Computed values

PBEsol ΔSCF on r²SCAN+rVV10 geometries run on bare Co(0001), surface Co atom (bonded to 9 Co, and to C of the adsorbate; level with the adsorbate-free surface's top heavy atom; one of 3 alike) beside the adsorbed product of the step AlMe3 → AlMe2* + Me*, coverage 1.19 per nm² (remark: its lab check passed, but had no case like this; the product may have lower forms; about the mean of a spin-split line) finished: XPS chemical shift of Co 2p3/2 from the substrate component = -0.16 eV